Simulation summary

amorphous indium gallium zinc oxide with an atomic ratio of In:Ga:Zn = 1:3:6, 84 O atoms, defect-free, melt-quenched sample 7; DFT (r2SCAN) (remark: not checked against measurements; a learned potential made the glass); standard deviation of the initial-state O 1s core-level shift across atoms 0.34 eV; minimum initial-state ΔBE(O 1s) referenced to the average BE -0.92 eV; most positive initial-state O 1s chemical shift from the average binding energy of these oxygen atoms 0.74 eV